{"compound": "Hg2Nb2O7 pyrochlore", "system": "under biaxial strain of +1% in the (001) plane, other dimensions fixed", "method": "DFT (PBEsol)", "mean distance to the nearest neighbour [Å]": 2.059, "shortest distance from Nb to its first shell of neighbours [Å]": 1.975, "longest distance from Nb to its first shell of neighbours [Å]": 1.984}
{"compound": "BeZnSnGeP4", "space_group": "I-4", "system": "+2.25% shear strain between [001] and [110]", "method": "DFT (PBEsol)", "mean distance to the nearest neighbour [Å]": 2.248, "shortest distance from Be to its first shell of neighbours [Å]": 2.150, "longest distance from Be to its first shell of neighbours [Å]": 2.179}
{"compound": "Sb2Se3", "space_group": "No. 169", "system": "with the lattice vectors of In2Se3", "method": "DFT (PBEsol)", "mean distance to the nearest neighbour [Å]": 2.620, "mean distance from the Sb site to its first shell of neighbours [Å]": 2.796}
{"compound": "LaTiO2Se", "space_group": "No. 123", "system": "with the lattice vectors of LaTiO2S", "method": "DFT (PBE)", "mean distance to the nearest neighbour [Å]": 2.246, "mean distance from the Se site to its 2 nearest neighbours [Å]": 2.395}
{"compound": "Sn2GeSi3N8", "space_group": "No. 6", "system": "shear strain of +2.25% between the [010] and [100] directions", "method": "DFT (PBE)", "mean distance to the nearest neighbour [Å]": 1.799, "shortest distance from N to its first shell of neighbours [Å]": 1.731, "longest distance from N to its first shell of neighbours [Å]": 2.058}
{"compound": "WO3", "space_group": "No. 63", "system": "[100] axis strained uniaxially by -2%", "method": "DFT (PBE)", "remark": "doubtful", "mean distance to the nearest neighbour [Å]": 1.811, "shortest distance from O to its first shell of neighbours [Å]": 1.780}
{"compound": "delta-Al3Ni2", "space_group": "No. 164", "system": "+1.6% [0001] uniaxial strain, lateral dimensions fixed", "method": "DFT (PBE)", "mean distance to the nearest neighbour [Å]": 2.462, "shortest distance from Ni to its first shell of neighbours [Å]": 2.446, "longest distance from Ni to its first shell of neighbours [Å]": 2.756}
{"compound": "WMo2S4Se2", "space_group": "No. 156", "system": "+2.25% [1-100] uniaxial strain, lateral dimensions fixed", "method": "rev-vdW-DF2", "mean distance to the nearest neighbour [Å]": 2.446, "shortest distance from W to its first shell of neighbours [Å]": 2.421, "longest distance from W to its first shell of neighbours [Å]": 2.554}